Simulation summary

| Compound | System | Method | Remark | Result |
|---|---|---|---|---|
| polar o-phase (Pca21) HfO2 (001) film with 2 layers of metal ions and vacuum on both sides | polar axis c, 1×2 cell, with 1 × (O²⁻ added on the positive face and O²⁻ taken off on the negative face) per 52 Å² cell, faces named by its polarization as cut | PBEsol on r²SCAN+rVV10 geometries | not checked against measurements; the film left that phase as it relaxed, and what it became depends on the search; rough, as the bare film leaves this phase | energy change relative to the bare film per pair of surface charges added (negative = favorable) -0.281 eV |
| polar o-phase (Pca21) ZrO2 (001) film with 6 layers of metal ions and vacuum on both sides | polar axis c, with 1 HCl taken up on each face per 27 Å² cell, faces named by its polarization as cut | one-shot HSE06 on r²SCAN+rVV10 orbitals and geometries | not checked against measurements; the film left that phase as it relaxed, and what it became depends on the search; rough, as the bare film leaves this phase | ΔE_ads per HCl vs. the bare slab (exothermic if negative) -1.523 eV |